Computed values

When S on O's site next to a vacancy of O in α-quartz SiO2 (P3221) (net spin 1 μB at charge +1 and 0 μB at charge 0, in a metastable form at charge +1) is calculated with HSE06 (remark: one charge is never the lowest (negative U); such energies were too low in their lab check), the photon energy of vertical emission on electron capture at charge +1, if radiative is 5.08 eV, the vertical photoionisation energy for electron release from charge state 0 is 7.18 eV, the vertical transition energy for radiative hole capture, initial charge state 0 is 0.64 eV and the vertical valence-band-to-defect transition energy, initial charge +1 is 2.74 eV.

When an iridium substitutional in diamond-cubic germanium (Fd3̄m, cubic) (net spin 1 μB at charge 0 and 0 μB at charge -1) is calculated with HISS (remark: the spin is unsure; such values missed their lab check), the photon energy of vertical emission on electron capture at charge 0, if radiative is 0.24 eV, the vertical photoionisation energy for electron release from charge state -1 is 0.63 eV, the vertical transition energy for radiative hole capture, initial charge state -1 is 0.43 eV and the vertical valence-band-to-defect transition energy, initial charge 0 is 0.83 eV.

When Te on O's site in monoclinic HfO2 (P21/c) (on the O site with 4 Hf neighbours at a mean 2.20 Å, net spin 1 μB at charge +3 and 0 μB at charge +2, in a metastable form at charge +2) is calculated with HSE06 (remark: it has rearranged away from the named sites; one charge is never the lowest (negative U); the host also self-traps holes; such energies were too low in their lab check), the vertical transition energy for radiative hole capture, initial charge state +2 is 1.20 eV and the vertical valence-band-to-defect transition energy, initial charge +3 is 3.71 eV.

We ran HISS on Ca on Ga's site next to a vacancy of N in wurtzite GaN (P63mc) (net spin 0 μB at charge +2 and 1 μB at charge +1) (remark: such values missed their lab check) and found that its photon energy of vertical emission on electron capture at charge +2, if radiative is 1.80 eV, its vertical photoionisation energy for electron release from charge state +1 is 3.68 eV, its vertical transition energy for radiative hole capture, initial charge state +1 is 0.38 eV and its vertical valence-band-to-defect transition energy, initial charge +2 is 2.26 eV.

When an osmium atom occupying an aluminum lattice site in α-aluminum(III) oxide (net spin 2 μB at charge +3 and 3 μB at charge +2) is calculated with DD-r2SCAN (remark: such values missed their lab check), the photon energy of vertical emission on electron capture at charge +3, if radiative is 8.21 eV and the vertical valence-band-to-defect transition energy, initial charge +3 is 1.94 eV.

We ran HISS on a palladium substitutional in diamond cubic elemental silicon (Fd3̄m, cubic) (net spin 0 μB at charge 0 and 1 μB at charge -1) (remark: the spin is unsure; such values missed their lab check) and found that its photon energy of vertical emission on electron capture at charge 0, if radiative is 0.21 eV, its vertical photoionisation energy for electron release from charge state -1 is 0.55 eV, its vertical transition energy for radiative hole capture, initial charge state -1 is 0.87 eV and its vertical valence-band-to-defect transition energy, initial charge 0 is 1.21 eV.

When a complex of an oxygen self-interstitial and hydrogen at an interstitial site in indium gallium zinc oxide (P2/m, monoclinic) (with its cations ordered, net spin 1 μB at charge +2 and 0 μB at charge +1, in a metastable form at charge +1) is calculated with r2SCAN (remark: the pair isn't bound at some charges; one charge would lose its carrier to a band; such energies were too low in their lab check), the photon energy of vertical emission on electron capture at charge +2, if radiative is 0.98 eV and the vertical valence-band-to-defect transition energy, initial charge +2 is 0.81 eV.

When a vacancy of O in hexagonal La2O3 (P-3m1) (on the O site with 6 La neighbours at a mean 2.73 Å, net spin 0 μB at charge +2 and 1 μB at charge +1, in a metastable form at charge +2) is calculated with HSE06 (remark: such energies were too low in their lab check), the photon energy of vertical emission on electron capture at charge +2, if radiative is 1.15 eV and the vertical photoionisation energy for electron release from charge state +1 is 3.02 eV.